Simulation summary

Ti3Sn in Pm-3m, no. 221, (001) biaxial strain, ε = -1.6%
functional: HSE12s
volume: 18 Å^3/atom